First-principles data

At the DFT-PBEsol level, the (100) Zn3SSeTe surface [No. 44] (8.1 Å film) shows a surface energy σ of 0.36 J m-2.

At the DFT-PBEsol level, a neutral Ti interstitial in HfTiNi2Ge4 [P4mm] (32-atom cell) shows a density of states N(E) averaged over approximately EF ± 0.4 eV of 0.636 states/eV per atom.

According to DFT-PBEsol, YPd2Sn [P63/mmc] has a formation energy of -0.92 eV per atom.

According to HSE06+D3(BJ), neutral bromine on the lanthanum site in La2GeBr2 [No. 164] (35-atom cell, from the pure elements) (remark: doubtful: it includes the strain energy of another functional's geometry) has a formation energy of 3.45 eV.

According to TASK, a sheet of WMoSSe3 [Pmc21] (2 layers) (remark: doubtful) has an electron affinity of 4.03 eV.

According to mBEEF, the (001) Ag6Al surface [No. 12] (12.6 Å film) has a work function of 4.08 eV.

According to DFT-PBEsol, a thin film exposing the (110) face of Hf3SiN (about 10 Å thick (on the ordered crystal's own axes)) has a work function of 3.69 eV.

At the DFT-r2SCAN level, the (11-20) BaRhCu2 surface [No. 166] (6.4 Å film) shows a density of states N(E) averaged over approximately EF ± 0.2 eV of 0.644 states/eV per atom.